Simulation summary

r2SCAN+rVV10 gives the reaction Hf-O + HCl → Hf-Cl + H-O of one molecule with one Hf-O bond in Hf2Si2O5N2 glass (at one 2.33 Å bond picked as typical, with the attacked Hf bonded to 5 O and 3 N, and the leaving O to 1 Si and 2 Hf at angles of 92° and 100° to the bond, in the product) (remark: a learned potential made the glass; other bonds change too; the molecule falls apart with no barrier) a Bader effective charge of the Hf being attacked of 2.53 e, a QTAIM charge of the leaving O atom of -1.46 e, a Bader charge of the chlorine from the molecule of -0.71 e and a net Bader charge on the transferring H of 0.64 e.